Calculated properties

At the mBEEF level, the (11-20) surface of potassium thallium chloride (KTlCl2) in R3m (4.3 Å film) shows a computed Eg^dir of 4.273 eV.